Simulation summary

[PBEsol ΔSCF on r²SCAN+rVV10 geometries] amorphous SiO₂ surface with F at an areal density of 4.1 atoms/nm², C atom (in C4H8O; bonded to H, O and C, and to O of the surface) of reacted butanal (inserted into a surface Si-O bond), coverage 0.69 per nm² (remark: its lab check passed, but had no case like this; one small patch, and a learned potential made the glass; the surface is metastable, as it has a lower form; other products may be lower): C 1s core-level binding energy (CLBE, from the surface's pre-adsorption vacuum level, aligned to one measured peak) = 294.10 eV
[HSE06 ΔSCF on r²SCAN+rVV10 geometries] hydroxylated monoclinic HfO2(-111), with 2.3 terminal OH and 2.3 bridging OH per nm², C atom (bonded to 2 H and 2 C; 2.0 Å above the adsorbate-free surface's top heavy atom) of intact adsorbed HexSH, coverage 0.76 per nm² (remark: its lab check passed, but had no case like this): C 1s core-level binding energy (CLBE, from the surface's pre-adsorption vacuum level, aligned to one measured peak) = 290.27 eV